First-principles data

At the PBEsol level, Pd5AgTe [P4/mmm, tetragonal] shows a C44 of 68.80 GPa, a Poisson's ratio (Voigt–Reuss–Hill average) of 0.368, a polycrystalline P-wave velocity of 4.464 km/s, a transverse elastic wave velocity in the polycrystal of 2.040 km/s and a Debye temperature from elastic constants of 267.9 K.
According to MACE-MPA-0 (machine-learned potential), Hf3CN [R3m, rhombohedral] has a C44 of 68.94 GPa, a Poisson's ratio (Voigt–Reuss–Hill average) of 0.276, a polycrystalline P-wave velocity of 4.956 km/s, a transverse elastic wave velocity in the polycrystal of 2.755 km/s and a Debye temperature from elastic constants of 376.1 K.
According to PET-OMat-S (machine-learned potential), Zn4SSe2Te [R3m] has a C44 of 22.91 GPa, a Poisson's ratio (Voigt–Reuss–Hill average) of 0.288, a polycrystalline P-wave velocity of 4.225 km/s, a transverse elastic wave velocity in the polycrystal of 2.304 km/s and a Debye temperature from elastic constants of 264.6 K.
According to PET-MAD-S 1.6 (machine-learned potential), PtPd2Li [P4/mmm] has a C44 of 81.66 GPa, a Poisson's ratio (Voigt–Reuss–Hill average) of 0.343, a polycrystalline P-wave velocity of 4.174 km/s, a transverse elastic wave velocity in the polycrystal of 2.039 km/s and a Debye temperature from elastic constants of 280.8 K.
According to PET-OMAD-S (machine-learned potential), Lu3Zr2N4 [P-3m1, trigonal] has a C44 of 94.66 GPa and a Poisson's ratio (Voigt–Reuss–Hill average) of 0.246.
According to PBEsol, Zn2SnTe4 [P-42m, tetragonal] has a C44 of 26.42 GPa, a highest Γ-point phonon frequency of the simulation cell of 193.9 cm-1, a Poisson's ratio (Voigt–Reuss–Hill average) of 0.270, a polycrystalline P-wave velocity of 3.214 km/s, a transverse elastic wave velocity in the polycrystal of 1.805 km/s and a Debye temperature from elastic constants of 190.7 K.
According to LDA, MgCuIn [F-43m, cubic] has a C44 of 27.26 GPa, a Poisson's ratio (Voigt–Reuss–Hill average) of 0.322, a polycrystalline P-wave velocity of 4.327 km/s, a transverse elastic wave velocity in the polycrystal of 2.219 km/s and a Debye temperature from elastic constants of 278.2 K.
According to PET-OMat-S (machine-learned potential), Pd2Au7 [P-31m, trigonal] has a C44 of 19.48 GPa, a Poisson's ratio (Voigt–Reuss–Hill average) of 0.430, a polycrystalline P-wave velocity of 3.174 km/s, a transverse elastic wave velocity in the polycrystal of 1.111 km/s and a Debye temperature from elastic constants of 145.4 K.
According to GFN1-xTB (tight binding), InGa4P5 [I-4, tetragonal] has a C44 of 48.85 GPa, a Poisson's ratio (Voigt–Reuss–Hill average) of 0.276, a H_V (empirical estimate) of 5.733 GPa, a polycrystalline P-wave velocity of 5.558 km/s, a transverse elastic wave velocity in the polycrystal of 3.093 km/s and a Debye temperature from elastic constants of 360.8 K.
According to SevenNet-0 (machine-learned potential), Mg2HgSSe2 [P3m1] has a C44 of 9.14 GPa, a Poisson's ratio (Voigt–Reuss–Hill average) of 0.371, a polycrystalline P-wave velocity of 3.657 km/s, a transverse elastic wave velocity in the polycrystal of 1.658 km/s and a Debye temperature from elastic constants of 185.6 K.
At the MACE-MPA-0 (machine-learned potential) level, RhNiCuAl3 [P4mm, tetragonal] shows a C44 of 99.79 GPa, a Poisson's ratio (Voigt–Reuss–Hill average) of 0.310, a polycrystalline P-wave velocity of 6.239 km/s, a transverse elastic wave velocity in the polycrystal of 3.274 km/s and a Debye temperature from elastic constants of 465.4 K.
According to PBEsol, Al2NP [R3m, rhombohedral] has a C44 of 48.30 GPa, a Poisson's ratio (Voigt–Reuss–Hill average) of 0.296, a H_V (empirical estimate) of 8.007 GPa, a polycrystalline P-wave velocity of 8.159 km/s, a transverse elastic wave velocity in the polycrystal of 4.392 km/s and a Debye temperature from elastic constants of 592.7 K.
At the PBEsol level, Cd4S2SeTe [P3m1, trigonal] shows a C44 of 12.72 GPa, a Poisson's ratio (Voigt–Reuss–Hill average) of 0.368, a polycrystalline P-wave velocity of 3.650 km/s, a transverse elastic wave velocity in the polycrystal of 1.667 km/s and a Debye temperature from elastic constants of 184.8 K.
At the PET-OMAD-S (machine-learned potential) level, Zn3Ag3Al2 [P-62m] (remark: doubtful: the cell is unstable against strain in DFT) shows a C44 of 14.55 GPa, a Poisson's ratio (Voigt–Reuss–Hill average) of 0.411, a polycrystalline P-wave velocity of 3.792 km/s, a transverse elastic wave velocity in the polycrystal of 1.472 km/s and a Debye temperature from elastic constants of 197.9 K.
According to PET-OMat-S (machine-learned potential), HfSnSi2O8 [I-4m2, tetragonal] has a C44 of 91.38 GPa, a Poisson's ratio (Voigt–Reuss–Hill average) of 0.295, a polycrystalline P-wave velocity of 7.319 km/s, a transverse elastic wave velocity in the polycrystal of 3.943 km/s and a Debye temperature from elastic constants of 589.1 K.
At the MACE-MPA-0 (machine-learned potential) level, WTiSiC3 [P3m1, trigonal] shows a C44 of 42.09 GPa, a Poisson's ratio (Voigt–Reuss–Hill average) of 0.348, a polycrystalline P-wave velocity of 6.174 km/s, a transverse elastic wave velocity in the polycrystal of 2.984 km/s and a Debye temperature from elastic constants of 436.8 K.
At the MACE-MPA-0 (machine-learned potential) level, Ti3Ru2CoAl3 [P-62m, hexagonal] shows a C44 of 64.73 GPa, a Poisson's ratio (Voigt–Reuss–Hill average) of 0.356, a polycrystalline P-wave velocity of 5.791 km/s, a transverse elastic wave velocity in the polycrystal of 2.738 km/s and a Debye temperature from elastic constants of 375.6 K.
At the MACE-MPA-0 (machine-learned potential) level, MnNiSi4 [P4/mmm, tetragonal] shows a C44 of 86.54 GPa, a Poisson's ratio (Voigt–Reuss–Hill average) of 0.291, a polycrystalline P-wave velocity of 7.430 km/s, a transverse elastic wave velocity in the polycrystal of 4.033 km/s and a Debye temperature from elastic constants of 569.5 K.
At the PBEsol level, MgZrRhIn [F-43m, cubic] shows a C44 of 50.45 GPa, a Drude ħω_p (rms average over x, y and z) of 3.164 eV, a mean ρ_0 × λ over crystal directions of 16.89 10⁻¹⁶ Ω m², a Poisson's ratio (Voigt–Reuss–Hill average) of 0.382, a polycrystalline P-wave velocity of 4.554 km/s and a transverse elastic wave velocity in the polycrystal of 1.988 km/s.
At the PET-MAD-S 1.6 (machine-learned potential) level, Ge5HfN8 [R-3m] shows a C44 of 140.0 GPa, a Poisson's ratio (Voigt–Reuss–Hill average) of 0.227, a polycrystalline P-wave velocity of 7.614 km/s, a transverse elastic wave velocity in the polycrystal of 4.524 km/s and a Debye temperature from elastic constants of 681.4 K.
At the r2SCAN level, NiAg2Si [I-4m2, tetragonal] (remark: doubtful: it relaxed to a cell whose proportions differ from the given one's by over 8%) shows a C44 of -0.24 GPa.
According to PET-OMat-S (machine-learned potential), MgZn4SSe4 [R3m, rhombohedral] has a C44 of 21.05 GPa, a Poisson's ratio (Voigt–Reuss–Hill average) of 0.300, a polycrystalline P-wave velocity of 4.447 km/s, a transverse elastic wave velocity in the polycrystal of 2.377 km/s and a Debye temperature from elastic constants of 275.7 K.
According to PET-MAD-S 1.6 (machine-learned potential), RbPbSbBr6 [P312, trigonal] has a C44 of 5.79 GPa, a highest Γ-point phonon frequency of the simulation cell of 158.5 cm-1, a Poisson's ratio (Voigt–Reuss–Hill average) of 0.360, a polycrystalline P-wave velocity of 1.938 km/s, a transverse elastic wave velocity in the polycrystal of 0.906 km/s and a Debye temperature from elastic constants of 88.10 K.
According to PBEsol, Cd7Se5Te2 [R3m, rhombohedral] has a C44 of 12.72 GPa, a Poisson's ratio (Voigt–Reuss–Hill average) of 0.362, a polycrystalline P-wave velocity of 3.438 km/s, a transverse elastic wave velocity in the polycrystal of 1.601 km/s and a Debye temperature from elastic constants of 173.1 K.
According to PET-MAD-S 1.6 (machine-learned potential), Ba2PdH4 [I4/mmm] has a C44 of 3.09 GPa, a Poisson's ratio (Voigt–Reuss–Hill average) of 0.341, a polycrystalline P-wave velocity of 2.934 km/s, a transverse elastic wave velocity in the polycrystal of 1.443 km/s and a Debye temperature from elastic constants of 185.5 K.
At the PET-OMat-S (machine-learned potential) level, MoPd3 [P63/mmc, hexagonal] shows a C44 of 63.12 GPa, a Poisson's ratio (Voigt–Reuss–Hill average) of 0.338, a polycrystalline P-wave velocity of 5.263 km/s, a transverse elastic wave velocity in the polycrystal of 2.604 km/s and a Debye temperature from elastic constants of 351.8 K.
At the PET-OMat-S (machine-learned potential) level, MgYSn2 [I4/mmm] shows a C44 of 29.64 GPa, a Poisson's ratio (Voigt–Reuss–Hill average) of 0.263, a polycrystalline P-wave velocity of 4.024 km/s, a transverse elastic wave velocity in the polycrystal of 2.282 km/s and a Debye temperature from elastic constants of 258.9 K.
According to SevenNet-l3i5 (machine-learned potential), MgAu2AgAl2 [P-3m1, trigonal] has a C44 of 10.85 GPa, a Poisson's ratio (Voigt–Reuss–Hill average) of 0.422, a polycrystalline P-wave velocity of 3.557 km/s, a transverse elastic wave velocity in the polycrystal of 1.305 km/s and a Debye temperature from elastic constants of 170.7 K.
According to HSE06, Ir2Si [Fm-3m, cubic] has a C44 of 7.39 GPa, a Poisson's ratio (Voigt–Reuss–Hill average) of 0.426, a polycrystalline P-wave velocity of 4.668 km/s, a transverse elastic wave velocity in the polycrystal of 1.680 km/s and a Debye temperature from elastic constants of 232.6 K.
At the PBEsol level, Sn4GeSe5 [R-3m] shows a C44 of 54.23 GPa, a Poisson's ratio (Voigt–Reuss–Hill average) of 0.255, a polycrystalline P-wave velocity of 4.074 km/s, a transverse elastic wave velocity in the polycrystal of 2.336 km/s and a Debye temperature from elastic constants of 263.1 K.
At the PET-OMAD-S (machine-learned potential) level, CdIn4P4S [R3m] shows a C44 of 24.15 GPa, a Poisson's ratio (Voigt–Reuss–Hill average) of 0.302, a polycrystalline P-wave velocity of 4.564 km/s, a transverse elastic wave velocity in the polycrystal of 2.430 km/s and a Debye temperature from elastic constants of 275.3 K.
At the MACE-MPA-0 (machine-learned potential) level, Sc2AsSe [R-3m] shows a C44 of 63.72 GPa, a Poisson's ratio (Voigt–Reuss–Hill average) of 0.212, a polycrystalline P-wave velocity of 5.336 km/s, a transverse elastic wave velocity in the polycrystal of 3.227 km/s and a Debye temperature from elastic constants of 387.0 K.